With r2SCAN + spin-orbit coupling, we obtain for holes in BaYAgSe2S (Cmcm) a Seebeck coefficient at 300 K (doping 1e+18 per cm³) of 442 μV/K, a Seebeck coefficient at 300 K (doping 1e+19 per cm³) of 253 μV/K, a Seebeck coefficient at 300 K (doping 1e+20 per cm³) of 115 μV/K and a Seebeck coefficient at 300 K (doping 1e+21 per cm³) of 46 μV/K. Calculations on scheelite-type yttrium chromate(V) with r2SCAN+U yield a rms displacement along one axis at 298 K (Y) of 0.068 Å, a rms displacement along one axis at 298 K (Cr) of 0.065 Å and a rms displacement along one axis at 298 K (O) of 0.084 Å. With HSE06 + spin-orbit coupling, we obtain for mobile electrons in β-Zr2N2S a Seebeck coefficient at 300 K (doping 1e+18 per cm³) of -448 μV/K, a Seebeck coefficient at 300 K (doping 1e+19 per cm³) of -254 μV/K, a Seebeck coefficient at 300 K (doping 1e+20 per cm³) of -93 μV/K and a Seebeck coefficient at 300 K (doping 1e+21 per cm³) of -24 μV/K. Calculations on hole transport in RbNdSe2 (R-3m, No. 166) with r2SCAN + spin-orbit coupling yield a Seebeck coefficient at 600 K (doping 1e+18 per cm³) of 574 μV/K, a Seebeck coefficient at 600 K (doping 1e+19 per cm³) of 378 μV/K, a Seebeck coefficient at 600 K (doping 1e+20 per cm³) of 199 μV/K and a Seebeck coefficient at 600 K (doping 1e+21 per cm³) of 85 μV/K.